rMS-RPBEl run on La3Pt2In3 (P-62m, hexagonal), neutral lanthanum monovacancy, supercell size: 24 atoms finished: density of states within about 0.4 eV of the Fermi level = 0.688 states/eV per atom
DFT-PBEsol run on ZrPd3Ge3Si (Pm, monoclinic), neutral zirconium monovacancy, supercell size: 32 atoms finished: density of states within about 0.4 eV of the Fermi level = 0.468 states/eV per atom
DFT-HSE06 run on CoNb3S6 (P6322) finished: density of states within about 0.4 eV of the Fermi level = 0.164 states/eV per atom
DFT (LDA) run on NbB2 (P-3m1, trigonal), vanadium substituting for niobium, 1 in every 18 substituted finished: density of states within about 0.4 eV of the Fermi level = 0.354 states/eV per atom